First-principles data

Crystal  Space group  System  Theory  Remark  Result
Ti  P63/mmc  randomly placed interstitial N atoms, 3.1 per 100 lattice sites  DFT (PBEsol)  -  minimum N–N nearest-neighbor distance 2.95 Å; d_min(N–Ti) 2.03 Å; minimum Ti–Ti nearest-neighbor distance 2.80 Å
perovskite modification of PbSnO3  -  relaxed to zero stress, R3c symmetry  DFT (PBEsol)  not checked against measurements  softest optical mode frequency at Γ (20 atoms per cell, LO-TO splitting not included) 54 1/cm; highest zone-centre optical phonon frequency in the 20-atom cell without LO-TO splitting 707 1/cm
Zr–N bond cleavage in Zr(OH)3-NHZr(OH)3 (a cluster model of an oxidized zirconium nitride surface) by OH⁻ in aqueous solution  -  3 additional explicit water molecules, 1 M etchant, hydrolysis  LC-ωPBE-D3(BJ)/SMD//B3LYP-D4  this method missed its lab check; rough, as its top isn't a saddle; the metal has fewer neighbors than in many solids, so may react far more easily than its film; the metal may hold too few waters; ωB97M-V's barriers on metals are below measured ones; forms with a further bridge, which can be much lower, were left out  Gibbs energy of activation at 25 °C taken as the largest increase from the reactants or any preceding minimum 45.6 kJ mol⁻¹; base-10 logarithm of the per-bond Eyring rate in s⁻¹ at 25 °C and an etchant concentration of 1 mol L⁻¹ 4.8
gas-phase reaction Hf(N(CH3)2)4 → HfH(N(CH3)2)3 + CH3NCH2  -  -  rev-vdW-DF2//PBE0-D3(BJ)  the same calculation in ωB97M-V missed its lab check on main-group barriers; the saddle lies below the separated products  enthalpy of activation at 298 K for a single step 164.0 kJ mol⁻¹
the reaction Co(CO)3(NO)* → Co(CO)3* + NO* on Si-terminated CoSi2(111) precovered with 2.7 O per nm²  -  1.12 nm² cell  RPBE//rev-vdW-DF2  the surface itself rearranges; DFT didn't follow the whole path  transition-state energy relative to the separately adsorbed products 2.32 eV; transition-state energy relative to the gas-phase reactant 1.31 eV
non-crystalline SiCN hydrogenated to 39 at.% H (cell formula Si36N22C28H54)  -  reaction Si-N + NH3 → Si-NH2 + H-N of one molecule with one Si-N bond, at one 1.77 Å bond picked as typical, with the attacked Si bonded to 1 N and 3 C, and the leaving N to 3 Si at angles of 113° and 119° to the bond, with the molecule beside it, before it reacts  r2SCAN+rVV10  the glass is a bond-switching model  Si–N distance (attacked atom to leaving atom) 1.77 Å; d(Si–N) between the attacked atom and the N from the molecule 5.54 Å; distance d(N–H) between the molecule's N and the H being transferred 1.02 Å; interatomic distance between the departing N and the migrating H 5.22 Å
Ga-Zn-O in the amorphous phase (Ga:Zn at. ratio 1:1)  -  Zn atom (bonded to 4 O; 3.11 Å from the defect) at interstitial H (charge -1; as H on metal; nearest metals Zn at 1.7 Å, Zn at 1.8 Å, Ga at 2.5 Å, Zn at 3.1 Å and Ga at 3.3 Å)  r2SCAN meta-GGA  not checked against measurements; a learned potential made the glass; usually not the lowest form at this charge; without the cell's charged background, about 0.2 eV higher per unit of positive charge; with the core hole its sign may differ  initial-state Zn 1s binding energy relative to the average for zinc in the defect-free film -0.24 eV; Zn 1s BE shift (initial state only, same atom, defective minus pristine) -0.06 eV
bare C54 TiSi2(001) surface  -  HfCl4 adsorbed on a full inhibitor layer of butanal (bound by butanal → C4H7O* + H*; 3.8 per nm²), simulation cell cross-section 1.57 nm²  transition-state theory on r2SCAN+rVV10  not checked against measurements; the inhibitors move aside, over an unknown barrier; the slab has a lower form; with estimated vibrations  E_a(molecular desorption, 250 °C) in the Arrhenius rate law 1.46 eV; lg(A/s⁻¹) for desorption of the undissociated molecule, T = 250 °C 17.6; log10 of the rate constant for non-dissociative desorption in s⁻¹ at 150 °C 0.3; log10 of the rate constant for non-dissociative desorption in s⁻¹ at 250 °C 3.6; log10 of the rate constant for non-dissociative desorption in s⁻¹ at 350 °C 5.8
gas-phase reaction CoCl2(AsH3) → CoCl2 + AsH3  -  -  a collision-limit estimate on ωB97M-V//PBE0-D3(BJ)  not checked against measurements  maximum possible log10 k∞ at 200 °C, k∞ in s⁻¹ 10.9; maximum possible log10 k∞ at 300 °C, k∞ in s⁻¹ 11.7; maximum possible log10 k∞ at 400 °C, k∞ in s⁻¹ 12.3
ZnO:Mg (66.7 cat%), layered hexagonal structure with the layers fixed flat  -  film constrained in plane to the (0001) net of the wurtzite phase, equibiaxial strain +2%, alloy modeled by one Mg32Zn16O48 SQS  HSE06 on r2SCAN+rVV10 geometries  not checked against measurements  E_VBM − E_VBM(wurtzite film), aligned at the anions 0.45 eV; lowest unoccupied eigenvalue with the wurtzite film's set to zero (anion alignment) 0.57 eV
free pair of neutral sodium and magnesium atoms  -  most stable electronic state found, E = 0 for the dissociated atoms  scalar-relativistic MP2  not checked against measurements  interaction energy ΔE_int at 0.35 Å 907.3 eV; interaction energy ΔE_int at 0.4 Å 645.8 eV; interaction energy ΔE_int at 0.45 Å 476.0 eV; interaction energy ΔE_int at 0.5 Å 363.3 eV; interaction energy ΔE_int at 0.6 Å 234.8 eV; interaction energy ΔE_int at 0.7 Å 156.7 eV
P42/nmc-phase Hf0.5Zr0.5O2 with 3.12% Gd and 3.12% Sc cation substitution, compensated by vacancies on 1.56% of the O sites  -  fully relaxed Hf15Zr15GdScO63 supercell, one special quasi-random structure  r2SCAN meta-GGA  not checked against measurements; the tetragonal cell is distorted, and is tetragonal only on average  mean optical dielectric constant 4.80
bare Mo(110)  -  reaction Ta(NtBu)(NMe2)3 → C10H26N4Ta* + H* (by C-H scission; Ta(NtBu)(NMe2)3 = (tert-butylimido)tris(dimethylamido)tantalum), 1.12 nm² cell  rev-vdW-DF2//r2SCAN+rVV10  not checked against measurements  ΔE_rxn (separated reactants → adsorbed products, surface annealed) -4.32 eV
Cu on Ga's site near the interface of amorphous Al2O3 on amorphous InGaZnO4  -  1.9 Å into the amorphous InGaZnO4 from interface 1  TASK  one site in one model; a metastable level in HSE06; the glass itself may hold the carrier; includes a wider rearrangement of the stack; its depth differs with its charge; the same calculation in HSE06 missed its lab check  Fermi level above the amorphous InGaZnO4 VBM at which charge states +2 and +1 have equal formation energy 0.91 eV
pristine Ru(0001)  -  methoxo(methyl)bis(methylcyclopentadienyl)hafnium adsorbed on a full inhibitor layer of acetic acid (bound by AcOH → C2H3O2* + ½ H2; 7.6 per nm²), less one molecule per cell,, simulation cell cross-section 1.57 nm²  transition-state theory on r2SCAN+rVV10  not checked against measurements; with estimated vibrations  log10 of the rate constant for non-dissociative desorption in s⁻¹ at 150 °C 12.7
[Ga(C6H5N3)(OH)(H2O)4]²⁺ complex in water  -  octahedral, singlet, ligand bound by 1 ring N, protonated at ring N; ligand, in any protonation state: benzotriazole  B3LYP-D4/C-PCM with no outer waters  -  Ga–N_ring bond distance 2.043 Å; bond length R(Ga–OH) 1.851 Å; shortest Ga–OH2 bond length 2.053 Å; longest Ga–water bond distance 2.081 Å
non-crystalline Al2SiO5  -  one H2O molecule, lowest-energy solute site in one amorphous cell, centred 2.23 Å from the nearest atom of the solute-free host, minimum solute–host separation r(H–O) = 1.61 Å  PBE0-D3(BJ) on r2SCAN+rVV10 geometries  not checked against measurements; a learned potential made the glass; bonds of the glass change; for the intact gas, which may also react with the glass  E_sol (vs. free gas, < 0 if bound) -1.63 eV
vapor-phase Sr(O2CH)2 splitting into neutral Sr(O2CH) and O2CH fragments  -  -  ωB97M-V//ωB97X-D3(BJ)  not checked against measurements  bond dissociation energy at 0 K 5.73 eV
C2H4 adsorbed on Al/Sc-terminated Al3Sc(111)  -  -  rev-vdW-DF2  this method missed its lab check  adsorption energy (negative values indicate binding) -0.99 eV; formation energy relative to CH4(g) and H2(g) 1.37 eV
the gas-phase dissociative electron attachment e⁻ + AcOMe → CH3OC(O)CH2⁻ + H  -  parent molecule: methyl acetate  B2GP-PLYP-D3(BJ)//ωB97X-D3(BJ)  not checked against measurements  thermochemical threshold E_th(0 K) 2.52 eV
unsupported (001) thin film of I41/amd anatase TiO2 with a thickness of 6 metal-atom layers  -  2 by 2 cell, each surface having taken up 3 H2O for every 57 Å²  r2SCAN+rVV10  not checked against measurements  avg. bond length of surface O (CN = 2) 1.84 Å; average Bader charge of 2-fold coordinated surface O -1.12 e; avg. bond length of surface O (CN = 3) 1.97 Å; average Bader charge of 3-fold coordinated surface O -1.20 e; average M–OH bond length for surface OH coordinated to 1 cation 1.88 Å; mean net Bader charge of OH attached to 1 cation at the surface -0.58 e
a-InGaZnO4 (cooling rate 270 K/ps)  -  Ga atom (bonded to 4 O; 3.06 Å from the defect) at an O vacancy (charge 0; the missing O was bonded to 2 In and 1 Ga; nearest metals In at 1.7 Å, In at 2.1 Å, Ga at 2.4 Å, Ga at 3.1 Å and Ga at 3.4 Å)  r2SCAN meta-GGA  not checked against measurements; a learned potential made the glass; the structure isn't a minimum in HSE06; with the core hole its sign may differ  initial-state Ga 1s binding energy relative to the average for gallium in the defect-free film 0.20 eV; Ga 1s BE shift (initial state only, same atom, defective minus pristine) 0.04 eV
Ge(110) surface with each topmost Ge atom bonded to one H atom  -  etch step (*Ge)(*GeH)GeF2 + HF(g) → (*Ge)GeF3 + *GeH2 (HF breaking the Ge-Ge chain bond; once the site has reacted with 1 HF), supercell cross-section 1.36 nm²  transition-state theory on RPBE//r2SCAN+rVV10  r2SCAN+rVV10 missed its lab check on barriers  common logarithm of the rate in s⁻¹ per empty site for crossing the barrier from the gas at 1 Torr and 25 °C -21.9; common logarithm of the rate in s⁻¹ per empty site for crossing the barrier from the gas at 1 Torr and 250 °C -11.4; common logarithm of the rate in s⁻¹ per empty site for crossing the barrier from the gas at 1 Torr and 600 °C -5.7; common logarithm of the rate coefficient in s⁻¹ for crossing the barrier from the adsorbed state at 25 °C -14.3
rutile GeO2  -  stress-free, space group P42/mnm, the ideal rutile cell's axes a ≤ b, single domain at 0 K and fixed strain  DFT-LDA  the same calculation in r2SCAN+rVV10 missed its lab check  static relative permittivity along the a axis 14.3; static permittivity ε_b 14.3; static dielectric constant along c 10.7